DFT results

Formula  Symmetry  System  Functional  E<sub>strained</sub> − E<sub>unstrained</sub> [meV/atom]  Mean in-plane stress σ<sub>∥</sub> (positive = tensile) [GPa]
Mg6ZnO7  C2/m  -0.5% biaxial strain in the (100) plane  SevenNet-l3i5 (machine-learned potential)  0.492  -1.624